zincblende ZnS with 4.17% Mg cation substitution, σ = 0, single SQS configuration, Zn$_{46}$Mg$_2$S$_{48}$ | r²SCAN+rVV10 | average effective coordination number of Zn 4.0 | average bond length of Zn 2.326 Å | average effective coordination number of Mg 4.0 | average bond length of Mg 2.412 Å | average effective coordination number of S 4.0 | average bond length of S 2.329 Å
product complex of the gas-phase reaction Mo(N(CH3)2)4 + cyclo[NHSiH2NHSiH2] → Mo(cyclo[NSiH2NHSiH2])(N(CH3)2)3 + HN(CH3)2, singlet; second reactant: a molecular model of a silazane ring of two Si; surface modeled: silicon nitride | ωB97X-D3(BJ) | r_N–Si (extra reactant–reactant bond) 2.24 Å | Mayer bond order of the additional N–Si bond between the two reactants 0.37 | Hirshfeld partial charge summed over the first reactant's atoms 0.35 e
bare TiN(100), reaction WF6 → WF5* + F* (dissociative adsorption), 1.16 nm² cell | r²SCAN+rVV10 (remark: not checked against measurements; its electronic state is in doubt) | E$_{ads}$ before reaction (negative = bound) -3.66 eV
SiH3(NMe2) adsorbed on fluorinated monoclinic ZrO2(001), with 7.5 bridging F per nm², coverage 0.93 × 10¹⁴ cm⁻², molecular state | RPBE-D3//r²SCAN+rVV10 (remark: not checked against measurements) | E$_{ads}$ (negative for stable adsorption) -0.99 eV